Computed values

[MS-B86bl] SrTaIr2Al [I-4m2]: density of states within about 0.4 eV of the Fermi energy = 0.704 states/eV per atom
[mBEEF] Mg3ZrIr4 [Im-3m], neutral iridium antisite on the zirconium site (Ir_Zr), supercell of 32 atoms: density of states within about 0.4 eV of the Fermi energy = 0.475 states/eV per atom
[r2SCAN+SOC] Hf6GaBi2 [P-62m]: density of states within about 0.4 eV of the Fermi energy = 0.368 states/eV per atom
[DFT (PBEsol)] V2CrW [Imm2] (remark: doubtful: it relaxed to a cell whose proportions differ from the given one's by over 8%): density of states within about 0.4 eV of the Fermi energy = 0.906 states/eV per atom, mixing enthalpy with respect to Immm V3W and Immm Cr3W = -48.85 meV per atom
[BEEF-vdW] La5Pd2Ga [Fmmm], neutral Pd interstitial, 32-atom cell: density of states within about 0.4 eV of the Fermi energy = 1.122 states/eV per atom
[DFT (PBEsol)] Mg2ZnGa9 [P4/mmm], neutral magnesium interstitial (Mg_i), supercell of 24 atoms: density of states within about 0.4 eV of the Fermi energy = 0.321 states/eV per atom
[HSE06 hybrid DFT] Ti3Ir [Fm-3m], neutral titanium monovacancy (V_Ti) (next to 8 Ti), supercell of 32 atoms: density of states within about 0.4 eV of the Fermi energy = 1.091 states/eV per atom
[DFT (PBEsol)] TiRuAl5 [P4/mmm], titanium-site zirconium (Zr_Ti), site fraction 1/4: density of states within about 0.4 eV of the Fermi energy = 0.412 states/eV per atom
[r2SCAN-L] IrRh2Pt [P4/mmm], rhodium-site manganese (Mn_Rh), site fraction 1/16: density of states within about 0.4 eV of the Fermi energy = 1.216 states/eV per atom, near-EF spin polarization = 1.24 %, max. atomic spin moment ms = 3.469 μ_B
[DFT (PBEsol)] Ti2Ru4PtAl3 [R3m], neutral ruthenium monovacancy (V_Ru) (site 2 of 4), supercell of 30 atoms: density of states within about 0.4 eV of the Fermi energy = 0.402 states/eV per atom
[DFT (PBEsol)] TiCo8 [I4/mmm], neutral Co vacancy (next to 10 Co and 2 Ti), 27-atom cell (remark: doubtful): density of states within about 0.4 eV of the Fermi energy = 1.166 states/eV per atom, near-EF spin polarization = -52.91 %, net spin magnetization integrated over the cell = 30.26 μ_B, max. atomic spin moment ms = 1.545 μ_B
[r2SCAN+D3(BJ)] CuAs2Se [P3m1], copper-site lithium (Li_Cu), site fraction 1/9: density of states within about 0.4 eV of the Fermi energy = 0.433 states/eV per atom
[DFT (PBEsol)] Ag2In [Pnma], neutral C interstitial, 24-atom cell: density of states within about 0.4 eV of the Fermi energy = 0.273 states/eV per atom
[r2SCAN meta-GGA] calcium-intercalated graphite (CaC6), calcium-site lanthanum (La_Ca), site fraction 1/8: density of states within about 0.4 eV of the Fermi energy = 0.196 states/eV per atom
[r2SCAN meta-GGA] Cs2AuCdO [P-1]: density of states within about 0.4 eV of the Fermi energy = 0.177 states/eV per atom
[DFT (PBEsol)] TiPd2SiGe [I4mm]: density of states within about 0.4 eV of the Fermi energy = 0.677 states/eV per atom
[r2SCAN meta-GGA] Y2RhPt5 [Pbam]: density of states within about 0.4 eV of the Fermi energy = 0.749 states/eV per atom
[TM] SrMgCu2Si2 [P-3m1], magnesium-site silver (Ag_Mg), site fraction 1/4: density of states within about 0.4 eV of the Fermi energy = 0.408 states/eV per atom
[rev-vdW-DF2] Cs2NaWF6 [Fm-3m], neutral fluorine monovacancy (V_F), supercell of 30 atoms (remark: doubtful: the average over energy may be far from the value at the Fermi level itself, and can even change the other way): density of states within about 0.4 eV of the Fermi energy = 0.840 states/eV per atom
[DFT (PBEsol)] FeBiO4 [Cmmm], neutral hydrogen interstitial (H_i), supercell of 24 atoms: density of states within about 0.4 eV of the Fermi energy = 0.429 states/eV per atom, near-EF spin polarization = -38.49 %, net spin magnetization integrated over the cell = 10.04 μ_B, max. atomic spin moment ms = 2.154 μ_B
[DFT (PBEsol)] CeIrAlH2 [P6_3/mmc], neutral carbon interstitial (C_i), supercell of 30 atoms: density of states within about 0.4 eV of the Fermi energy = 1.430 states/eV per atom, near-EF spin polarization = 21.33 %, max. atomic spin moment ms = 0.276 μ_B
[r2SCAN meta-GGA] Hf2NbZr3GeSi2 [Amm2]: density of states within about 0.4 eV of the Fermi energy = 0.406 states/eV per atom
[r2SCAN+D3(BJ)] SrPdSb [I4_1md], strontium-site calcium (Ca_Sr), site fraction 1/10: density of states within about 0.4 eV of the Fermi energy = 0.410 states/eV per atom
[r2SCAN meta-GGA] Ti3Pt [Pm-3n], titanium-site tantalum (Ta_Ti), site fraction 1/24: density of states within about 0.4 eV of the Fermi energy = 1.107 states/eV per atom
[DFT (PBEsol)] Nb12MoAl3 [Pmmm]: density of states within about 0.4 eV of the Fermi energy = 0.992 states/eV per atom
[DFT (PBEsol)] PdIn [Pm-3m], palladium-site cadmium (Cd_Pd), site fraction 1/16: density of states within about 0.4 eV of the Fermi energy = 0.335 states/eV per atom
[HSE12] La2Cu3GaGe4 [P-4m2]: density of states within about 0.4 eV of the Fermi energy = 0.161 states/eV per atom
[BEEF-vdW] Cu13Zn3 [P-6m2]: density of states within about 0.4 eV of the Fermi energy = 0.276 states/eV per atom
[DFT (PBEsol)] CuCr2Se4 [I4_1/amd], copper-site gallium (Ga_Cu), site fraction 1/4: density of states within about 0.4 eV of the Fermi energy = 0.288 states/eV per atom, near-EF spin polarization = 69.37 %, net spin magnetization integrated over the cell = 22.09 μ_B, max. atomic spin moment ms = 2.841 μ_B
[r2SCAN meta-GGA] Ca4AuAg2 [R-3m], silver-site platinum (Pt_Ag), site fraction 1/8: density of states within about 0.4 eV of the Fermi energy = 0.639 states/eV per atom
[r2SCAN+SOC] NaTi5Se8 [C2/m], neutral selenium monovacancy (V_Se) (site 4 of 4), supercell of 28 atoms: density of states within about 0.4 eV of the Fermi energy = 0.703 states/eV per atom
[optPBE-vdW] Ag5Cu2Al7 [P-6m2]: density of states within about 0.4 eV of the Fermi energy = 0.288 states/eV per atom